DFT results

Task: estimate the LAK + Landauer transport result for Mg solute at a symmetric Σ11 (332)/[1-10] tilt boundary in BCC Mo (substituting for Mo, 1.07 solute atoms per nm²) (remark: the same calculation in r2SCAN missed its lab check on pure metals' clean boundaries; may not be converged).
Answer: excess specific resistance relative to the clean boundary 0.019 fΩ m², RA product 0.976 fΩ m², R̄ 53.0 % and areal Landauer conductance 0.5435 ×10¹⁵ S/m²

Task: estimate the LAK + Landauer transport result for B at the symmetric (10-11)[1-210] tilt GB in Ru (hcp) (interstitial, 7.6 solute atoms per nm²) (remark: the same calculation in r2SCAN missed its lab check on pure metals' clean boundaries; the solute changed the boundary's structure; may not be converged).
Answer: excess specific resistance relative to the clean boundary 0.259 fΩ m², RA product 0.547 fΩ m², R̄ 47.1 % and areal Landauer conductance 0.8608 ×10¹⁵ S/m²

Task: estimate the LAK + Landauer transport result for O at the Σ7 (111) twist grain boundary in fcc Cu (interstitial, 0.86 solute atoms per nm²) (remark: the same calculation in r2SCAN missed its lab check on pure metals' clean boundaries; the solute changed the boundary's structure; may not be converged).
Answer: excess specific resistance relative to the clean boundary 0.077 fΩ m², RA product 0.182 fΩ m², R̄ 16.8 % and areal Landauer conductance 0.9274 ×10¹⁵ S/m²

Task: estimate the r2SCAN + Landauer transport result for S_Al at the Σ7 (321)[-111] STGB in CsCl-type NiAl (1.09 solute atoms per nm²) (remark: this method missed its lab check on pure metals' clean boundaries; may not be converged).
Answer: excess specific resistance relative to the clean boundary -0.022 fΩ m², RA product 0.717 fΩ m², R̄ 42.8 % and areal Landauer conductance 0.5967 ×10¹⁵ S/m²

Task: estimate the PBEsol + Landauer transport result for C at the Σ11 (113)[1-10] STGB in fcc Rh (interstitial, 1.19 solute atoms per nm²) (remark: the same calculation in r2SCAN missed its lab check on pure metals' clean boundaries; may not be converged).
Answer: excess specific resistance relative to the clean boundary 0.012 fΩ m², RA product 0.213 fΩ m², R̄ 33.4 % and areal Landauer conductance 1.564 ×10¹⁵ S/m²

Task: estimate the PBEsol+SOC + Landauer transport result for H at the Σ11 (113)[1-10] STGB in fcc Ir (interstitial, 2.72 solute atoms per nm²) (remark: the same calculation in r2SCAN missed its lab check on pure metals' clean boundaries; may not be converged).
Answer: excess specific resistance relative to the clean boundary 0.008 fΩ m², RA product 0.336 fΩ m², R̄ 39.4 % and areal Landauer conductance 1.173 ×10¹⁵ S/m²